Calculated properties

Compound; Space group; Theory; Shortest Rh–Zn bond length [Å]; Shortest Nb–Rh bond length [Å]; Shortest Y–Zn bond length [Å]
Y2NbRh5Zn2; P4/mbm; r2SCAN meta-GGA; 2.46; 2.69; 2.81